DFT results

MEAM (force field) run on D022 VPt3 (space group I4/mmm), +2% biaxial strain in the (100) plane (remark: without LO-TO splitting) finished: ω_max(Γ) = 339 cm⁻¹
rVV10 run on Au4H4SeS3 (space group Cm), -1.6% biaxial strain in the (100) plane (remark: without LO-TO splitting) finished: ω_max(Γ) = 2419 cm⁻¹
r2SCAN+rVV10 run on CaCsSCl (space group R3m) (remark: without LO-TO splitting) finished: ω_max(Γ) = 264 cm⁻¹
DFT-PBEsol run on Hg3ZnTe4 (space group Amm2), at 2 GPa (remark: without LO-TO splitting) finished: ω_max(Γ) = 177 cm⁻¹
B3PW91 run on BaSiO3 (space group Pm-3m), on the lattice of SrSiO3 (remark: without LO-TO splitting) finished: ω_max(Γ) = 622 cm⁻¹
DFT-HSE06 run on Be2Zn3Se5 (space group R3m) (remark: without LO-TO splitting) finished: ω_max(Γ) = 552 cm⁻¹
DFT-r2SCAN run on NbRuO4 (space group Cmmm) (remark: doubtful: the cells may be in different spin or electronic states, so their differences needn't come from the stated change; without LO-TO splitting) finished: ω_max(Γ) = 717 cm⁻¹
PET-OMat-S (machine-learned potential) run on WMoNiAl (space group F-43m) (remark: without LO-TO splitting) finished: ω_max(Γ) = 301 cm⁻¹
MACE-MPA-0 (machine-learned potential) run on Cr3N2 (space group R-3m), -2.4% uniaxial strain along [1-100] (remark: without LO-TO splitting) finished: ω_max(Γ) = 472 cm⁻¹
DFT-PBEsol run on GeSiN2O (space group Cm) (remark: without LO-TO splitting) finished: ω_max(Γ) = 975 cm⁻¹
DFT (LDA) run on CdMgS2 (space group P4/mmm) (remark: without LO-TO splitting) finished: ω_max(Γ) = 282 cm⁻¹
PET-MAD-S 1.6 (machine-learned potential) run on Ba2PbS3 (space group P-3m1) (remark: without LO-TO splitting) finished: ω_max(Γ) = 240 cm⁻¹